DFT results

La3Pd2ZnIn3 [P-62m] / r²SCAN / avg. Bader charge (La) 1.42 e / avg. Bader charge (Pd) -1.28 e / avg. Bader charge (Zn) -0.53 e / avg. Bader charge (In) -0.39 e
SrNi2Zn2 [I4/mmm] / r²SCAN / avg. Bader charge (Sr) 1.34 e / avg. Bader charge (Ni) -0.63 e / avg. Bader charge (Zn) -0.04 e
Sn2CoSc8 [Immm] / r²SCAN / avg. Bader charge (Sc) 1.08 e / avg. Bader charge (Co) -3.39 e / avg. Bader charge (Sn) -2.64 e
Ga4InZn3Ca2 [P-4m2] / r²SCAN / avg. Bader charge (Ca) 1.40 e / avg. Bader charge (Zn) -0.31 e / avg. Bader charge (In) -0.06 e / avg. Bader charge (Ga) -0.45 e
MoF5 [C2/c] / r²SCAN+U+rVV10 / avg. Bader charge (Mo) 2.99 e / avg. Bader charge (F) -0.60 e
MoMnNaF6 [P-31c] / r²SCAN+U / avg. Bader charge (Na) 0.92 e / avg. Bader charge (Mn) 1.65 e / avg. Bader charge (Mo) 2.16 e / avg. Bader charge (F) -0.79 e
Mo2Zr2C3 [C2/m] / r²SCAN / avg. Bader charge (Zr) 1.83 e / avg. Bader charge (Mo) 0.85 e / avg. Bader charge (C) -1.78 e
Y2Ge2Bi [P4/mbm] / r²SCAN / avg. Bader charge (Y) 1.62 e / avg. Bader charge (Ge) -1.28 e / avg. Bader charge (Bi) -0.67 e